DFT results

- YSc4N5 in Immm, orthorhombic: PBE lattice constant a 3.243 Å, lattice constant b 4.611 Å, lattice constant c 16.26 Å, density 4.628 g/cm³, mean distance to the nearest neighbour 2.256 Å, shortest distance from N to its first shell of neighbours 2.237 Å
- ordered Sn0.25Ge0.75Se in Pm, monoclinic: LAK hole mass (harmonic mean over directions) 0.352 m_e
- Co3Ni3Sn4TeS3 in Cm, monoclinic, -2.4% strain along the [010] axis, no transverse cell relaxation: r²SCAN density of states within about 0.4 eV of the Fermi level 0.579 states/eV per atom
- SnSiO4 in Cmmm, +1.5% biaxial strain in the (010) plane, other dimensions held: PBEsol static dielectric constant 13.8